First-principles data

crystal & case & functional & remark & result \\
\hline
Ni(dmap)2 adsorbed on Al-terminated Ni2Al3(10-11) & dmap: 1-dimethylamino-2-propoxide & r2SCAN+rVV10//rev-vdW-DF2 & the same calculation in rev-vdW-DF2 missed its lab check & adsorption energy (negative if bound) -5.49 eV; formation energy (against Ni(s), CH4(g), H2O(g), NH3(g) and H2(g)) 5.33 eV \\
octafluorocyclobutane adsorbed on bare GaN(10-10) & coverage 1.01 per nm², intact & HSE06-D3//r2SCAN+rVV10 & not checked against measurements & adsorption energy (negative if bound) -0.45 eV \\
MoOCl4 adsorbed on Mo(110) precovered with 14.3 Al per nm² & 1.12 nm² cell & optB88-vdW//rev-vdW-DF2 & the same calculation in rev-vdW-DF2 missed its lab check on clean surfaces; it may split as it lands & adsorption energy (negative if bound) -4.30 eV \\
MoCl5 on unpassivated, bare Ta(110) & 0.81 intact molecules per nm² & r2SCAN+rVV10 & this method missed its lab check; at best metastable, as a reacted form is lower in r2SCAN+rVV10 & adsorption energy (negative if bound) -8.87 eV \\
AlCpI2 adsorbed on Al/Cu-terminated η2-CuAl(001) (axes b < c < a) & - & RPBE//rev-vdW-DF2 & the same calculation in rev-vdW-DF2 missed its lab check; an adsorbate's ring lies on the surface, and has nearly left its metal & adsorption energy (negative if bound) -1.03 eV; formation energy (against Al(s), CH4(g), HI(g) and H2(g)) 3.59 eV \\
MeOH adsorbed on fluorinated monoclinic ZrO2(001), with 7.5 bridging F per nm² & 0.93 intact molecules per nm² & r2SCAN+rVV10 & not checked against measurements & adsorption energy (negative if bound) -1.43 eV \\
Mo(N(CH3)2)4 adsorbed on Si-terminated tetragonal MoSi2(112) precovered with 4.8 CH3 per nm² & slab cell with a surface area of 1.65 nm² & RPBE//rev-vdW-DF2 & the same calculation in rev-vdW-DF2 missed its lab check on clean surfaces & adsorption energy (negative if bound) 0.33 eV \\
CO2/InP(110), clean surface & 0.68 intact molecules per nm² & HSE06-D3//r2SCAN+rVV10 & the same calculation in r2SCAN+rVV10 missed its lab check & adsorption energy (negative if bound) -0.37 eV \\